Calculated properties

crystal; space group; method; min. Mg–1NN distance [Å]; maximum distance from Mg to its first-shell neighbors [Å]
MgSnZn₂O₄; C2/m; r2SCAN meta-GGA; 2.112; 2.150
MgZnW₂O₈; P2; DFT (PBEsol); 2.064; 2.139
Mg₅In₂; C2/m; DFT (PBEsol); 2.927; 3.760